{"formula": "Pd2InGaSn2", "sg": "P-4m2", "xc": "r2SCAN", "volumetric mass density [g/cm³]": 8.333, "nearest-neighbor distance averaged over all atoms [Å]": 2.725, "average distance between In and its 4 nearest neighbours [Å]": 2.783, "average distance between Ga and its 4 nearest neighbours [Å]": 2.696}
{"formula": "In7P2As2Sb3", "sg": "R3m", "case": "-1.2% uniaxial strain along [0001]", "xc": "PBEsol", "remark": "without LO-TO splitting", "top zone-centre optical mode [1/cm]": 299}
{"formula": "InRh3Mg3", "sg": "R-3m", "xc": "PBEsol", "volume [Å³/atom]": 17.0}
{"formula": "Mo2ZrC2", "sg": "Immm", "xc": "HSE06", "calculated bandgap [eV]": 0.00}